Within r²SCAN, InIrGe in P4/nmm is found to have a bulk modulus B$_0$ of 137 GPa.